Calculated properties

hybrid DFT (HSE06) gives a (010) slab of MgPd6Zn5 [Cmmm] (t_film = 18.4 Å) a density of states within about 0.2 eV of the Fermi energy of 0.244 states/eV per atom.
rMS-RPBEl gives a (0001) slab of Sc2Pd2Sn [R-3m] (t_film = 14.7 Å) (remark: doubtful: it includes the strain energy of another functional's geometry) a surface energy σ of 1.26 J/m².
DFT (r2SCAN) gives the neutral Cr vacancy in Ba2CaCr2O6 [I4/mmm] (44-atom supercell) a net μ_spin per cell of 18 Bohr magnetons and a largest local magnetic moment (spin contribution) of 2.423 Bohr magnetons.
MACE-MPA-0 (machine-learned potential) predicts that a neutral Nb-on-Au antisite in Ta3Nb2Au [P4/mmm] (pure-element reservoirs, 24-atom supercell) has a formation energy E_f of 0.30 eV.
DFT-PBEsol gives Ti2Co3Ga [P-3m1] an atomic volume of 12.2 A^3/atom.
SCAN+rVV10 gives FePt5 [P4/mmm] a density of states within about 0.2 eV of the Fermi energy of 1.187 states/eV per atom, a DOS spin polarization near E_F of -0.70 % and a largest local magnetic moment (spin contribution) of 3.284 Bohr magnetons.
DFT-PBEsol gives the (001) surface of Au8Sn [I4/mmm] (8.2 Å film) a surface energy σ of 1.03 J/m².
r²SCAN+rVV10 gives SnGe3PbC5 [R3m] a density of states within about 0.4 eV of the Fermi energy of 0.215 states/eV per atom.
DFT (r2SCAN) predicts that a (001) slab of HfTiN [C2/m] (t_film = 4.8 Å) has a surface energy σ of 1.94 J/m².
r²SCAN+SOC predicts that a (100) slab of Hf2In5 [P4/mbm] (t_film = 10.2 Å) has a density of states within about 0.2 eV of the Fermi energy of 0.655 states/eV per atom.
r²SCAN+rVV10 gives NiSiP2 [P3m1] a density of states within about 0.2 eV of the Fermi energy of 0.348 states/eV per atom and an average band velocity magnitude at E_F of 5.820 10⁵ m/s.
N12 gives Ir substituting for Pt in Pt2PdSi4 [R-3m] (1 in 8) (remark: doubtful: it includes the strain energy of another functional's geometry) a substitutional energy of -0.22 eV.
r²SCAN+D3(BJ)-ATM gives a (110) slab of WAg [Cmme] (t_film = 10.3 Å) an E_vac − E_F of 4.35 eV.
MS-B86bl predicts that a (001) slab of Mg4In3Ga2 [C2/m] (t_film = 8.9 Å) (remark: doubtful) has a density of states within about 0.2 eV of the Fermi energy of 0.528 states/eV per atom.
DFT-PBEsol predicts that Cs2TlSb [P21/m] has a formation energy of -0.34 eV per atom.
DFT (r2SCAN) gives S substituting for O (site 2 of 2) in Ca2MgO3 [Immm] (1 in 15) a substitutional energy of 3.12 eV.
OFR2 gives Ti4FeNi [P4/mmm] (remark: doubtful: it includes the strain energy of another functional's geometry) a formation energy of -0.26 eV per atom.
DFT-PBEsol gives Au-site Ge in NbAu2 [P6/mmm] (1 out of 18) a substitutional energy of 0.84 eV.
DFT (r2SCAN) gives the neutral U vacancy in UWB4 [Cmmm] (pure-element reservoirs, 24-atom supercell) (remark: doubtful: it includes the strain energy of another functional's geometry) a formation energy E_f of 4.34 eV.
PET-OMat-S (machine-learned potential) gives a (100) slab of Ta5Mo [C2/m] (t_film = 4.9 Å) a surface energy σ of 2.55 J/m².
DFT-PBEsol predicts that O-site H (site 3 of 9) in Cu3Mo2O9 [P-1] (1 out of 18) (remark: doubtful: the cells may be in different spin or electronic states, so their differences needn't come from the stated change) has a density of states within about 0.4 eV of the Fermi energy of 0.244 states/eV per atom, a DOS spin polarization near E_F of -0.44 %, a net μ_spin per cell of 4.965 Bohr magnetons and a largest local magnetic moment (spin contribution) of 0.531 Bohr magnetons.
optB88-vdW predicts that Mg4As3 [I-43d] has a density of states within about 0.4 eV of the Fermi energy of 0.506 states/eV per atom.
DFT-PBEsol gives the neutral Sb vacancy (next to 2 Ba, 3 Ga and 1 Sn) in BaGaSnSb3 [P21/m] (24-atom supercell) a density of states within about 0.4 eV of the Fermi energy of 0.404 states/eV per atom.
DFT (r2SCAN) gives Ta substituting for Hf in Ba3Hf2ZrO9 [P-3m1] (1 in 6) a unit cell dimension a of 5.907 angstrom, a c-axis lattice parameter of 7.237 angstrom, a mean dopant–neighbour distance over the 6 closest atoms of 2.022 angstrom and a relative change in mean atomic volume of -0.646 %.